Computed values

AsSr (P-6m2, hexagonal) | r2SCAN+rVV10 | V/N 31 Å³/atom
AuCuGe (P4/nmm, tetragonal) | r²SCAN | Re εr at 633 nm wavelength -13 | optical dielectric constant (imaginary part, 633 nm) 25
Ba2IO (Cmce, orthorhombic) | r2SCAN+rVV10 | Ba 5p electron count per atom (filled states) 5.9 | centre of gravity of the occupied Ba 5p states with respect to the Fermi energy -14.27 eV | O 2p electron count per atom (filled states) 5.3 | centre of gravity of the occupied O 2p states with respect to the Fermi energy -3.74 eV | I 5p electron count per atom (filled states) 5.7 | centre of gravity of the occupied I 5p states with respect to the Fermi energy -4.90 eV
BaSrCuO3 (C2/m) | HSE | calculated band gap 2.7 eV
C14H11CdClN4S (P-1, triclinic) | r2SCAN+rVV10 | nearest-neighbour C–H distance 1.07 Å | nearest-neighbour C–N distance 1.17 Å | nearest-neighbour C–S distance 1.63 Å | nearest-neighbour Cd–N distance 2.28 Å | nearest-neighbour Cd–Cl distance 2.59 Å
Ba2CrF6 (P21/c, monoclinic) | HSE | calculated band gap 4.4 eV
CrFe3Ir12 (P4/mmm, tetragonal) | r²SCAN | Cr magnetic moment -2.18 Bohr magnetons
BMn2Pt6 (Fm-3m, cubic) | r²SCAN | average QTAIM charge of Mn 1.14 e | average QTAIM charge of Pt -0.47 e | average QTAIM charge of B 0.53 e